First-principles data

At the GGA-PBEsol level, monoclinic WMoP2As2 in Cm (+2% isotropic strain within the (100) plane) shows a density of electronic states g(E) within roughly 0.2 eV on either side of the Fermi level of 0.198 states/eV per atom, an energy relative to the unstrained structure of 12.85 meV per atom and an avg. in-plane stress (+ = tension) of 6.548 GPa.

According to rVV10, trigonal FePt2 in P-3m1 has a density of electronic states g(E) within roughly 0.2 eV on either side of the Fermi level of 0.828 states/eV per atom, a mean Fermi velocity ⟨v_F⟩ of 4.727 10⁵ m/s, a spin polarisation near the Fermi level of -37.24 % and a largest atomic spin magnetic moment of 2.997 μB.

At the revPBE level, RuNiAl2 in P4/mmm (+4.5% shear strain between [100] and [001]) shows a density of electronic states g(E) within roughly 0.2 eV on either side of the Fermi level of 0.342 states/eV per atom and a mean Fermi velocity ⟨v_F⟩ of 5.325 10⁵ m/s.

According to r²SCAN, monoclinic ordered Hf0.75Ti0.25N in C2/m has a density of electronic states g(E) within roughly 0.2 eV on either side of the Fermi level of 0.370 states/eV per atom.

According to LDA, hexagonal ScGa2P2As in P-6m2 has a density of electronic states g(E) within roughly 0.2 eV on either side of the Fermi level of 0.152 states/eV per atom.

According to PW91, a sheet of Ti2Te3S has a density of electronic states g(E) within roughly 0.2 eV on either side of the Fermi level of 0.390 states/eV per atom.

At the GGA-PBEsol level, hexagonal AgCuN in P-6m2 shows a density of electronic states g(E) within roughly 0.2 eV on either side of the Fermi level of 0.401 states/eV per atom and a mean Fermi velocity ⟨v_F⟩ of 5.262 10⁵ m/s.

At the GGA-PBE level, GeSi4C5 in Cm shows a density of electronic states g(E) within roughly 0.2 eV on either side of the Fermi level of 0.101 states/eV per atom.

At the rSCAN level, orthorhombic PbGe7 in Pmm2 shows a density of electronic states g(E) within roughly 0.2 eV on either side of the Fermi level of 0.061 states/eV per atom.

According to SCAN, RuAs in Pnma (-3% uniaxial strain along [001]) has a density of electronic states g(E) within roughly 0.2 eV on either side of the Fermi level of 0.873 states/eV per atom.

At the GGA-PBEsol level, cubic Li2CuBi in Fm-3m (at 12 gigapascals) shows a density of electronic states g(E) within roughly 0.2 eV on either side of the Fermi level of 0.285 states/eV per atom and a mean Fermi velocity ⟨v_F⟩ of 8.247 10⁵ m/s.

According to GGA-PBE, BaTaS3 in P63/mmc (on the lattice of BaTiS3) has a density of electronic states g(E) within roughly 0.2 eV on either side of the Fermi level of 0.282 states/eV per atom.